amorphous In-Ga-Zn-O (In:Ga:Zn = 2:1:2), O atom (neighbours Zn at 2.00 Å (which has 4 O), Zn at 2.02 Å (4 O), In at 2.18 Å (5 O), In at 2.25 Å (6 O); 2.7 Å from the defect) at an O vacancy (charge 0; the missing O was bonded to 2 Ga and 1 Zn; nearest metals Ga at 1.4 Å, Ga at 1.7 Å, Zn at 2.0 Å, Zn at 3.0 Å and In at 3.2 Å)
functional: r2SCAN with half a core hole
remark: such values missed their lab check; a learned potential made the glass
ΔE$_{onset}$ (O K-edge XAS, relative to the same atom without the defect): -0.01 eV
O K-edge absorption centroid shift relative to the same atom without the defect: -0.14 eV

the aqueous cleavage of the Si-O bond of Si(OH)3-OHf(OH)3 (a cluster model of a silicate of Hf) by water (helped by H3PO4), 3 further explicit waters, etchant at 1 mol/L, associative path
functional: ωB97M-V/SMD//B3LYP-D4
remark: this method missed its lab check; the metal has fewer neighbors than in many solids, so may react far more easily than its film; the metal may hold too few waters; forms with a further bridge, which can be much lower, were left out
Gibbs energy of activation at 25 °C taken as the largest increase from the reactants or any preceding minimum: 86.6 kJ/mol
log10 of the Eyring rate constant per bond (s⁻¹) at 25 °C and 1 M etchant: -2.4

amorphous In-Ga-Zn-O (In:Ga:Zn = 3:1:1), O atom (bonded to 3 In and 1 Zn; 3.36 Å from the defect) at an O vacancy holding two H (charge +2; as one H on metal and a hydroxyl; the missing O was bonded to 2 In and 2 Zn; nearest metals In at 2.0 Å, Zn at 2.2 Å, In at 2.4 Å, Zn at 2.7 Å and Zn at 3.1 Å)
functional: r2SCAN
remark: not checked against measurements; a learned potential made the glass; without the cell's charged background, about 0.2 eV higher per unit of positive charge; with the core hole its sign may differ
initial-state oxygen 1s core-electron binding energy minus its mean value in the film without defects: -0.12 eV
initial-state contribution to the O 1s binding energy shift, referenced to the same atom with no defect present: 0.07 eV

the reaction Rh(CH2CHCH2)3(g) + 5/2 SiH2Cl2(g) → RhSi(s) + 3 CH3CHCH2(g) + 3/2 SiCl2(g) + 2 HCl(g)
functional: ωB97M-V with measured sublimation enthalpies and rev-vdW-DF2's formation energy of the solid
remark: this method missed its lab check
enthalpy of reaction at 298 K: -0.52 eV